DFT results

ordered MoS0.75Se1.25 (P3m1), P3m1-type order, 25% pairs of dissimilar atoms; GFN1-xTB (tight binding) (remark: doubtful: it relaxed to a cell whose proportions differ from the given one's by over 8%); energy relative to the P3m1 order with 15% unlike pairs -14.37 meV/atom